Computed values

Task: estimate the binary-encounter-Bethe (BEB) theory on G0W0 levels//ωB97X-D3(BJ) result for gaseous AsI (name: arsenic monoiodide) (remark: not checked against measurements).
Answer: total electron impact ionisation cross-section at 10 eV 0.351 Å², total electron impact ionisation cross-section at 12 eV 1.45 Å², total electron impact ionisation cross-section at 15 eV 3.53 Å², total electron impact ionisation cross-section at 20 eV 6.05 Å², total electron impact ionisation cross-section at 30 eV 8.82 Å² and total electron impact ionisation cross-section at 50 eV 10.1 Å²

Q: What does binary-encounter-Bethe (BEB) theory on Hartree-Fock orbitals with an ωB97M-V threshold give for gaseous RuBr(CO)2 (name: bromodicarbonylruthenium) (remark: not checked against measurements)?
A: The total electron impact ionisation cross-section at 10 eV is 0.0579 Å² and the total electron impact ionisation cross-section at 12 eV is 0.735 Å².

Q: What does binary-encounter-Bethe (BEB) theory on G0W0 levels//ωB97X-D3(BJ) give for gaseous GeMe3(acac) (name: (acetylacetonato)trimethylgermane) (remark: not checked against measurements)?
A: The total electron impact ionisation cross-section at 10 eV is 0.275 Å², the total electron impact ionisation cross-section at 12 eV is 1.23 Å², the total electron impact ionisation cross-section at 15 eV is 3.81 Å², the total electron impact ionisation cross-section at 20 eV is 10.4 Å², the total electron impact ionisation cross-section at 30 eV is 19.9 Å² and the total electron impact ionisation cross-section at 50 eV is 27.7 Å².

Q: What does binary-encounter-Bethe (BEB) theory on G0W0 levels//ωB97X-D3(BJ) give for gaseous Ge(OH)(dmap) (name: (1-dimethylamino-2-propoxo)(hydroxo)germanium) (remark: not checked against measurements)?
A: The total electron impact ionisation cross-section at 10 eV is 0.358 Å², the total electron impact ionisation cross-section at 12 eV is 1.28 Å², the total electron impact ionisation cross-section at 15 eV is 3.51 Å², the total electron impact ionisation cross-section at 20 eV is 8.61 Å², the total electron impact ionisation cross-section at 30 eV is 16.2 Å² and the total electron impact ionisation cross-section at 50 eV is 22.6 Å².

Task: estimate the binary-encounter-Bethe (BEB) theory on G0W0 levels//ωB97X-D3(BJ) result for gaseous MoCl4Br (name: bromotetrachloromolybdenum) (remark: not checked against measurements).
Answer: total electron impact ionisation cross-section at 10 eV 0.0306 Å², total electron impact ionisation cross-section at 12 eV 0.653 Å², total electron impact ionisation cross-section at 15 eV 3.69 Å², total electron impact ionisation cross-section at 20 eV 9.53 Å², total electron impact ionisation cross-section at 30 eV 16.7 Å² and total electron impact ionisation cross-section at 50 eV 22.0 Å²